Simulation summary

SiH3(NEt2) adsorbed on bare Mo(110), coverage 0.89 per nm², intact
functional: vdW-DF2
remark: at best metastable, as a reacted form is lower in r2SCAN+rVV10
shortest Si-Mo bond length between adsorbate and surface: 2.61 Å